First-principles data

Calculations on RuRhZnSn (F-43m) with r²SCAN yield an average DOS within approximately ±0.2 eV of the Fermi level of 0.285 states/eV per atom and a Fermi-surface average of v_F of 7.939 10⁵ m/s.
Calculations on Pb3Sn2S2Se3 (R3m) (-0.5% biaxial strain parallel to (11-20)) with rev-vdW-DF2 yield a mean atomic volume of 28 Å3/atom.
With r²SCAN+D3(BJ)-ATM, we obtain for InGaAl3P5 (Imm2) (+1% biaxial strain in the (001) plane) a theoretical direct gap E_g,dir of 1.826 eV.
With MACE-MPA-0 (machine-learned potential), we obtain for RbMgP3O6 (R3) a Hill shear modulus of 9.98 GPa, a Hill-averaged Young's modulus of 26.75 GPa, an elastic stiffness coefficient c11 of 31.97 GPa, an elastic stiffness coefficient c12 of 19.40 GPa, an elastic stiffness coefficient c13 of 16.83 GPa and an elastic stiffness coefficient c33 of 109.5 GPa.
Calculations on NbAl3 (P63/mmc) with vdW-DF3-opt2 yield a mean atomic volume of 16 Å3/atom.
With r²SCAN+rVV10, we obtain for ZnSiO3 (zinc metasilicate) (R32) a theoretical direct gap E_g,dir of 4.479 eV.
With HSE06, we obtain for AgCuIn2Te4 (I-42m) (-2% biaxial strain in the (001) plane) a theoretical direct gap E_g,dir of 0.770 eV, a strain energy of 4.387 meV atom⁻¹ and a half-trace of the in-plane stress tensor (compression negative) of -1.108 GPa.
Calculations on SrCa3Sn2O8 (Pm) with r²SCAN+D3(BJ)-ATM yield a largest normal-mode wavenumber at the simulation cell's Brillouin-zone center of 621.5 cm⁻¹ and a mixing energy relative to Ca2SnO4 and Sr2SnO4 in the Pbam structure of 7.019 meV atom⁻¹.